Mo$_3$Mn$_3$B$_4$ (Amm2, orthorhombic), (122) surface by r²SCAN => surface energy per unit area 2.87 J/m2
In$_6$Se$_7$ (P2$_1$/m, monoclinic) by r2SCAN+rVV10 => average sound velocity v$_m$ 2.07 km/s, longitudinal sound velocity along the fastest direction 3.66 km/s, slowest speed of sound in any crystal direction 1.60 km/s, Z$_{ac}$ (polycrystalline) 20.9 MRayl, Cahill minimum thermal conductivity κ$_{min}$ at 300 K 0.44 W/mK
ZnBeGe$_2$N$_4$ (Pc, monoclinic) by derived from a search for surface states (r2SCAN) (remark: may differ on a face or cut of like energy) => surface-to-bulk band gap ratio (semilocal DFT) 86 %
Hg3GeO2F6 (P-3m1) by HSE06+D3 => formation energy from the elements -1.65 eV/atom
CuGa$_3$As$_2$Te$_2$ (P$\bar{4}$m2, tetragonal) by r2SCAN+rVV10 => formation energy from the elements -0.36 eV/atom
LaRhO$_3$ (lanthanum rhodate) (Pnma, orthorhombic) by r²SCAN => formation energy from the elements -2.40 eV/atom
HgAu2GeSeS3 (Cm) by HSE => net spin moment 0.00 μB per atom
Ba$_3$Nb$_4$O$_{12}$ (P4/mmm, tetragonal), (110) surface by r²SCAN => surface energy per unit area 1.19 J/m2
Hf2PSe2 (R-3m) by r2SCAN+rVV10 => computed band gap 0.00 eV
Sr7YCu8O16 (I4/mmm) by r2SCAN+U => volume per atom 13.0 Å³/atom
NbTe$_4$ (niobium tetratelluride) (P4/mcc, tetragonal), (210) surface by r2SCAN+rVV10 => surface energy per unit area 0.31 J/m2
TmPd6Bi (1 1 3) surface (P4/mmm) by r²SCAN => work function 4.27 eV